r2SCAN+rVV10//rev-vdW-DF2 predicts that AlFI2 on Al/Ir-terminated IrAl(110) (remark: the same calculation in rev-vdW-DF2 missed its lab check on binding energies; some starts fell apart, so it may be short-lived) has a G_ads (harmonic), 10 Pa, 200 °C of -2.17 eV, a G_ads (harmonic), 10 Pa, 300 °C of -1.90 eV and a G_ads (harmonic), 10 Pa, 400 °C of -1.63 eV. optB88-vdW//rev-vdW-DF2 gives adsorbed Al(CH3)2Br on Al-terminated Al3Ti(110) (remark: the same calculation in rev-vdW-DF2 missed its lab check on binding energies; an adsorbate has partly split; some starts fell apart, so it may be short-lived) a G_ads (harmonic), 10 Pa, 200 °C of 0.18 eV, a G_ads (harmonic), 10 Pa, 300 °C of 0.44 eV and a G_ads (harmonic), 10 Pa, 400 °C of 0.71 eV. rev-vdW-DF2 gives SiH3I* on the Ni-terminated δ-Ni2Si(100) surface (axes b < a < c) (remark: this method missed its lab check on binding energies) a G_ads (harmonic), 10 Pa, 200 °C of -1.07 eV, a G_ads (harmonic), 10 Pa, 300 °C of -0.81 eV and a G_ads (harmonic), 10 Pa, 400 °C of -0.56 eV. r2SCAN+rVV10//rev-vdW-DF2 predicts that Al(C2H5)F2 adsorbed on Al-terminated Al3Ta(110) (remark: the same calculation in rev-vdW-DF2 missed its lab check on binding energies) has a G_ads (harmonic), 10 Pa, 200 °C of -1.06 eV, a G_ads (harmonic), 10 Pa, 300 °C of -0.78 eV and a G_ads (harmonic), 10 Pa, 400 °C of -0.50 eV. rev-vdW-DF2 predicts that CH3CHCH2 on the Si-terminated IrSi(011) surface (axes b < a < c) (remark: this method missed its lab check on binding energies) has a G_ads (harmonic), 10 Pa, 200 °C of 0.21 eV, a G_ads (harmonic), 10 Pa, 300 °C of 0.48 eV and a G_ads (harmonic), 10 Pa, 400 °C of 0.76 eV. rev-vdW-DF2 gives adsorbed SiHF3 on Ir(211) (remark: this method missed its lab check on binding energies) a G_ads (harmonic), 10 Pa, 200 °C of 0.83 eV, a G_ads (harmonic), 10 Pa, 300 °C of 1.04 eV and a G_ads (harmonic), 10 Pa, 400 °C of 1.25 eV. rev-vdW-DF2 gives SiCl2 adsorbed on Ni(111) (remark: this method missed its lab check on binding energies) a G_ads (harmonic), 10 Pa, 200 °C of -1.58 eV, a G_ads (harmonic), 10 Pa, 300 °C of -1.33 eV and a G_ads (harmonic), 10 Pa, 400 °C of -1.08 eV. optB88-vdW//rev-vdW-DF2 gives adsorbed BH3 on W(110) (remark: the same calculation in rev-vdW-DF2 missed its lab check on binding energies) a G_ads (harmonic), 10 Pa, 200 °C of -1.75 eV, a G_ads (harmonic), 10 Pa, 300 °C of -1.49 eV and a G_ads (harmonic), 10 Pa, 400 °C of -1.24 eV. r2SCAN+rVV10//rev-vdW-DF2 predicts that NO adsorbed on Mo(110) (remark: the same calculation in rev-vdW-DF2 missed its lab check on binding energies) has a G_ads (harmonic), 10 Pa, 200 °C of -2.73 eV, a G_ads (harmonic), 10 Pa, 300 °C of -2.48 eV and a G_ads (harmonic), 10 Pa, 400 °C of -2.23 eV. rev-vdW-DF2 gives chd adsorbed on Si-terminated tetragonal MoSi2(112) (chd: 1,3-cyclohexadiene) (remark: this method missed its lab check on binding energies) a G_ads (harmonic), 10 Pa, 200 °C of -0.57 eV, a G_ads (harmonic), 10 Pa, 300 °C of -0.28 eV and a G_ads (harmonic), 10 Pa, 400 °C of 0.01 eV. RPBE//rev-vdW-DF2 predicts that adsorbed AlH2Cl on Al-terminated RuAl(100) (remark: the same calculation in rev-vdW-DF2 missed its lab check on binding energies) has a G_ads (harmonic), 10 Pa, 200 °C of -0.60 eV, a G_ads (harmonic), 10 Pa, 300 °C of -0.33 eV and a G_ads (harmonic), 10 Pa, 400 °C of -0.07 eV. r2SCAN+rVV10//rev-vdW-DF2 gives Rh(cod)Cp adsorbed on Rh(211) (cod: 1,5-cyclooctadiene) (remark: the same calculation in rev-vdW-DF2 missed its lab check on binding energies; the slab's lower magnetic state isn't used) a G_ads (harmonic), 10 Pa, 200 °C of -2.40 eV, a G_ads (harmonic), 10 Pa, 300 °C of -2.09 eV and a G_ads (harmonic), 10 Pa, 400 °C of -1.79 eV. optB88-vdW//rev-vdW-DF2 gives WF5(ads) on Si-terminated WSi2(112), tetragonal phase (remark: the same calculation in rev-vdW-DF2 missed its lab check on binding energies; some starts fell apart, so it may be short-lived) a G_ads (harmonic), 10 Pa, 200 °C of -1.02 eV, a G_ads (harmonic), 10 Pa, 300 °C of -0.72 eV and a G_ads (harmonic), 10 Pa, 400 °C of -0.43 eV. optB88-vdW//rev-vdW-DF2 gives ring-closed CH(SiI3)CHCHCHCH adsorbed on the silicon-terminated (10-12) face of NbSi2 (remark: the same calculation in rev-vdW-DF2 missed its lab check on binding energies) a G_ads (harmonic), 10 Pa, 200 °C of 0.08 eV, a G_ads (harmonic), 10 Pa, 300 °C of 0.41 eV and a G_ads (harmonic), 10 Pa, 400 °C of 0.74 eV. r2SCAN+rVV10//rev-vdW-DF2 predicts that Al(N(CH3)2)Cl2 adsorbed on Al/Rh-terminated RhAl(110) (remark: the same calculation in rev-vdW-DF2 missed its lab check on binding energies) has a G_ads (harmonic), 10 Pa, 200 °C of -1.18 eV, a G_ads (harmonic), 10 Pa, 300 °C of -0.89 eV and a G_ads (harmonic), 10 Pa, 400 °C of -0.61 eV. rev-vdW-DF2 gives Ru(EtCp)2 adsorbed on Ru(0001) (remark: this method missed its lab check on binding energies) a G_ads (harmonic), 10 Pa, 200 °C of -0.14 eV, a G_ads (harmonic), 10 Pa, 300 °C of 0.13 eV and a G_ads (harmonic), 10 Pa, 400 °C of 0.41 eV. r2SCAN+rVV10//rev-vdW-DF2 gives SiHCl3/TiSi(210) (Si termination, lattice parameters b < c < a) (remark: the same calculation in rev-vdW-DF2 missed its lab check on binding energies; some starts fell apart, so it may be short-lived) a G_ads (harmonic), 10 Pa, 200 °C of -0.14 eV, a G_ads (harmonic), 10 Pa, 300 °C of 0.12 eV and a G_ads (harmonic), 10 Pa, 400 °C of 0.37 eV. optB88-vdW//rev-vdW-DF2 predicts that Al(CH3)2F on Al/Ni-terminated NiAl(110) (remark: the same calculation in rev-vdW-DF2 missed its lab check on binding energies) has a G_ads (harmonic), 10 Pa, 200 °C of -0.02 eV, a G_ads (harmonic), 10 Pa, 300 °C of 0.25 eV and a G_ads (harmonic), 10 Pa, 400 °C of 0.51 eV. r2SCAN+rVV10//rev-vdW-DF2 predicts that adsorbed HCHO on Co(0001) (remark: the same calculation in rev-vdW-DF2 missed its lab check on binding energies) has a G_ads (harmonic), 10 Pa, 200 °C of -0.09 eV, a G_ads (harmonic), 10 Pa, 300 °C of 0.17 eV and a G_ads (harmonic), 10 Pa, 400 °C of 0.42 eV. rev-vdW-DF2 predicts that TiF4 adsorbed on Si/Ti-terminated C54-TiSi2(131) (axes a < b < c) (remark: this method missed its lab check on binding energies; some starts fell apart, so it may be short-lived) has a G_ads (harmonic), 10 Pa, 200 °C of -1.30 eV, a G_ads (harmonic), 10 Pa, 300 °C of -1.05 eV and a G_ads (harmonic), 10 Pa, 400 °C of -0.80 eV. RPBE//rev-vdW-DF2 predicts that HN(CH3)2/RhSi(011) (MnP-type, Si-terminated, axes b < a < c) (remark: the same calculation in rev-vdW-DF2 missed its lab check on binding energies) has a G_ads (harmonic), 10 Pa, 200 °C of 0.50 eV, a G_ads (harmonic), 10 Pa, 300 °C of 0.76 eV and a G_ads (harmonic), 10 Pa, 400 °C of 1.01 eV. rev-vdW-DF2 gives SiCl3OC(CH3)(CHC(CH3)(O)) adsorbed at the Ni/Si-terminated (111) face of NiSi (remark: this method missed its lab check on binding energies; a lower, chelated state may have been missed) a G_ads (harmonic), 10 Pa, 200 °C of -0.60 eV, a G_ads (harmonic), 10 Pa, 300 °C of -0.29 eV and a G_ads (harmonic), 10 Pa, 400 °C of 0.02 eV. r2SCAN+rVV10//rev-vdW-DF2 gives BH2OC(CH3)(CHC(CH3)(O))(ads) on Cu(111) (remark: the same calculation in rev-vdW-DF2 missed its lab check on binding energies) a G_ads (harmonic), 10 Pa, 200 °C of 0.63 eV, a G_ads (harmonic), 10 Pa, 300 °C of 0.90 eV and a G_ads (harmonic), 10 Pa, 400 °C of 1.16 eV. rev-vdW-DF2 gives N2H4 adsorbed on Hf/N-terminated HfN(100) (remark: this method missed its lab check on binding energies; the program warned about an electronic state) a G_ads (harmonic), 10 Pa, 200 °C of -0.15 eV, a G_ads (harmonic), 10 Pa, 300 °C of 0.10 eV and a G_ads (harmonic), 10 Pa, 400 °C of 0.36 eV.